Computed values

We ran r2SCAN meta-GGA on He_i in cubic aluminium (No. 225) (energetically preferred site, He with 6 neighboring Al) and found that its He LVM energy (lowest of 3 modes, fixed host) is 55 meV, its He vibrational energy ħω (middle of three modes, frozen host lattice) is 55 meV and its vibrational quantum hν of He in a rigid host (stiffest of three modes) is 55 meV.
We ran RPBE on He_i in cubic cobalt metal (No. 225) (FM state, most stable position, He 4-fold coordinated to Co) and found that its He LVM energy (lowest of 3 modes, fixed host) is 57 meV, its He vibrational energy ħω (middle of three modes, frozen host lattice) is 57 meV and its vibrational quantum hν of He in a rigid host (stiffest of three modes) is 57 meV.